First-principles data

transition-state theory on ωB97M-V//r2SCAN+rVV10 gives the reaction [C4H12NSi]* + Ru(tmm)(CO)3 → [C4H12NSi]Ru(tmm)(CO)2* + CO (Ru(tmm)(CO)3 = tricarbonyl(trimethylenemethane)ruthenium) at a full inhibitor layer of bis(dimethylamino)dimethylsilane (bound by SiMe2(NMe2)2 + H* → SiC4H12N* + C2H7N; 0.7 per nm²) on methylated a-SiO2 (SiOCH model) with 2.8 Si-CH3 and 1.4 OH per nm² (A = 1.45 nm², P = 10 Pa) (remark: not checked against measurements; an unconfirmed saddle; one patch of a glass that a learned potential made; the slab may have a lower form; with estimated vibrations) a log10 of the net rate per site in s⁻¹, ignoring competing reactions (150 °C) of -15.9, a log10 of the net rate per site in s⁻¹, ignoring competing reactions (250 °C) of -13.0 and a log10 of the net rate per site in s⁻¹, ignoring competing reactions (350 °C) of -11.0.